Within PBEsol, RhSn2 (space group #70) is found to have an electronic density of states near the Fermi level (within about 0.4 eV) of 0.448 states/eV per atom. Within TM, UGa3 (space group P4/mmm) (remark: not the ground state) is found to have an electronic density of states near the Fermi level (within about 0.4 eV) of 1.020 states/eV per atom and a largest on-site spin moment of 1.987 μB. Experiment gives UGa3 (Cu3Au type, Pm-3m) an ordered moment of 0.72 μB (for U, 4.2 K, neutron diffraction).